r2SCAN meta-GGA gives a free-standing wire, 1.28 nm across and running along [100], of tetragonal titanium monoaluminide (space group P4/mmm) (indices of the four-atom cell, 32 atoms per repeat, as Al16Ti16, 300 K, current along the wire) (remark: not checked against measurements; magnetic here, unlike the bulk, perhaps spuriously) a G_ball of 4.15 G₀, a ballistic conductance per unit area of 0.249 ×10¹⁵ S/m², a conductance per unit cross section relative to bulk in the ballistic limit of 0.292, a conductivity ratio σ/σ_bulk assuming equal, constant relaxation times of 0.132 and a majority-spin fraction of the ballistic conductance of 43 %.
RPBE on rescaled r2SCAN geometries gives a free-standing 2.05 nm diameter [100] nanowire of Nb (space group Im-3m) (60 atoms per repeat, 300 K, current along the wire) (remark: not checked against measurements; the k-mesh may miscount a channel) a G_ball of 50.3 G₀, a ballistic conductance per unit area of 1.16 ×10¹⁵ S/m², a conductance per unit cross section relative to bulk in the ballistic limit of 0.615 and a conductivity ratio σ/σ_bulk assuming equal, constant relaxation times of 0.461.
PBEsol on rescaled r2SCAN geometries gives a free-standing wire, 0.94 nm across and running along [100], of orthorhombic rhodium monosilicide (space group Pnma) (28 atoms per repeat, as Rh14Si14, 300 K, current along the wire) (remark: not checked against measurements; partly reconstructed from the ideal cut) a ballistic conductance at E − EF = -0.2 eV of 2.49 G₀, a ballistic conductance at E − EF = -0.1 eV of 1.25 G₀, a ballistic conductance at E − EF = +0.1 eV of 3.01 G₀ and a ballistic conductance at E − EF = +0.2 eV of 1.78 G₀.
PBEsol on rescaled r2SCAN geometries predicts that a free-standing wire, 0.84 nm across and running along [0001], of trigonal Ni-Al compound Ni2Al3 (space group P-3m1) (20 atoms per repeat, as Al12Ni8, 300 K, current along the wire) (remark: not checked against measurements) has a ballistic conductance at E − EF = -0.2 eV of 4.67 G₀, a ballistic conductance at E − EF = -0.1 eV of 5.77 G₀, a ballistic conductance at E − EF = +0.1 eV of 5.94 G₀ and a ballistic conductance at E − EF = +0.2 eV of 5.51 G₀.
r2SCAN meta-GGA gives a free-standing wire, 1.57 nm across and running along [100], of orthorhombic titanium disilicide (space group Fddd) (with a the shortest axis and c the longest, 66 atoms per repeat, as Ti22Si44, 300 K, current along the wire) (remark: not checked against measurements; partly reconstructed from the ideal cut) a ballistic conductance at E − EF = -0.2 eV of 11.9 G₀, a ballistic conductance at E − EF = -0.1 eV of 11.1 G₀, a ballistic conductance at E − EF = +0.1 eV of 9.71 G₀ and a ballistic conductance at E − EF = +0.2 eV of 7.78 G₀.
DFT (PBEsol) predicts that a free-standing 1.27 nm diameter [110] nanowire of Co (space group Fm-3m) (30 atoms per repeat, 300 K, current along the wire) (remark: not checked against measurements) has a G_ball of 20.2 G₀, a ballistic conductance per unit area of 1.23 ×10¹⁵ S/m², a conductance per unit cross section relative to bulk in the ballistic limit of 0.741, a conductivity ratio σ/σ_bulk assuming equal, constant relaxation times of 0.781 and a majority-spin fraction of the ballistic conductance of 42 %.
r2SCAN meta-GGA gives a free-standing wire, 0.98 nm across and running along [001], of orthorhombic Cu-Al compound Cu3Al (space group Pmmn) (with the a axis shorter than b, 28 atoms per repeat, as Al7Cu21, 300 K, current along the wire) (remark: not checked against measurements) a ballistic conductance at E − EF = -0.2 eV of 7.59 G₀, a ballistic conductance at E − EF = -0.1 eV of 7.33 G₀, a ballistic conductance at E − EF = +0.1 eV of 6.15 G₀ and a ballistic conductance at E − EF = +0.2 eV of 6.40 G₀.
PBEsol + non-self-consistent spin-orbit coupling on rescaled r2SCAN geometries predicts that a free-standing wire, 0.65 nm across and running along [0001], of hexagonal tantalum disilicide (space group P6_222) (15 atoms per repeat, as Ta5Si10, 300 K, current along the wire) (remark: not checked against measurements; partly reconstructed from the ideal cut) has a ballistic conductance at E − EF = -0.2 eV of 1.09 G₀, a ballistic conductance at E − EF = -0.1 eV of 1.81 G₀, a ballistic conductance at E − EF = +0.1 eV of 2.53 G₀ and a ballistic conductance at E − EF = +0.2 eV of 2.85 G₀.
PBEsol on rescaled r2SCAN geometries predicts that a free-standing wire, 0.79 nm across and running along [110], of cubic tantalum monocarbide (space group Fm-3m) (14 atoms per repeat, as Ta7C7, 300 K, current along the wire) (remark: not checked against measurements; functionals differ widely on its moments) has a ballistic conductance at E − EF = -0.2 eV of 3.72 G₀, a ballistic conductance at E − EF = -0.1 eV of 4.38 G₀, a ballistic conductance at E − EF = +0.1 eV of 5.46 G₀ and a ballistic conductance at E − EF = +0.2 eV of 4.57 G₀.
r2SCAN meta-GGA gives a free-standing wire, 1.51 nm across and running along [001], of orthorhombic nickel monosilicide (space group Pnma) (84 atoms per repeat, as Ni42Si42, 300 K, current along the wire) (remark: not checked against measurements; partly reconstructed from the ideal cut) a ballistic conductance at E − EF = -0.2 eV of 5.01 G₀, a ballistic conductance at E − EF = -0.1 eV of 4.76 G₀, a ballistic conductance at E − EF = +0.1 eV of 4.76 G₀ and a ballistic conductance at E − EF = +0.2 eV of 5.25 G₀.
PBEsol on rescaled r2SCAN geometries gives a free-standing wire, 0.87 nm across and running along [111], of cubic ruthenium monosilicide (space group Pm-3m) (24 atoms per repeat, as Ru12Si12, 300 K, current along the wire) (remark: not checked against measurements) a G_ball of 6.91 G₀, a ballistic conductance per unit area of 0.912 ×10¹⁵ S/m², a conductance per unit cross section relative to bulk in the ballistic limit of 2.00 and a conductivity ratio σ/σ_bulk assuming equal, constant relaxation times of 0.681.
PBEsol on rescaled r2SCAN geometries gives a free-standing wire, 0.48 nm across and running along [110], of tetragonal ditungsten nitride (space group I4_1/amd) (9 atoms per repeat, as W6N3, 300 K, current along the wire) (remark: not checked against measurements; partly reconstructed from the ideal cut; functionals differ widely on its moments) a G_ball of 1.14 G₀, a ballistic conductance per unit area of 0.497 ×10¹⁵ S/m², a conductance per unit cross section relative to bulk in the ballistic limit of 0.548 and a conductivity ratio σ/σ_bulk assuming equal, constant relaxation times of 0.345.
RPBE on rescaled r2SCAN geometries predicts that a free-standing 0.75 nm diameter [001] nanowire of Al3Ti (space group I4/mmm) (D022 structure, 24 atoms per repeat, as Al18Ti6, 300 K, current along the wire) (remark: not checked against measurements; partly reconstructed from the ideal cut; very sensitive to the Fermi level) has a ballistic conductance at E − EF = -0.2 eV of 0.752 G₀, a ballistic conductance at E − EF = -0.1 eV of 0.625 G₀, a ballistic conductance at E − EF = +0.1 eV of 1.58 G₀ and a ballistic conductance at E − EF = +0.2 eV of 1.15 G₀.